CaMg7 [P-6m2] / HSE06 (remark: doubtful: it includes the strain energy of another functional's geometry) / alloy formation energy referenced to the P63/mmc phases of magnesium and calcium 13.73 meV per atom